Computed values

| Crystal | Symmetry | Functional | Result |
|---|---|---|---|
| ReSe2Cl12 | Fdd2 | r2SCAN+rVV10 | mh* (∥ b) 38 mₑ; effective hole mass parallel to a 48 mₑ |
| FeP3O11 | C2/c, No. 15 | r2SCAN+U | hole effective mass at 9° from the a axis 12 mₑ; mh* (∥ b) 29 mₑ |